Computed values

| formula | system | method | remark | Zn 2p3/2 binding energy (referenced to the vacuum level of the adsorbate-free surface, calibrated to one measured line) [eV] |
|---|---|---|---|---|
| wurtzite ZnO(10-10) hydroxylated to 3.0 terminal and 3.0 bridging OH plus 3.0 adsorbed H$_2$O per nm² | surface Zn atom (bonded to 4 O, and to O of the adsorbate; 1.4 Å below the adsorbate-free surface's top heavy atom) beside reacted HCOOH (split into CHO2 (on Zn) and H (on O)), areal coverage of 0.75 per square nanometer | HSE06 ΔSCF on r2SCAN+rVV10 geometries | its calibration, in a metal, may not carry over; other products may be lower | 1026.34 |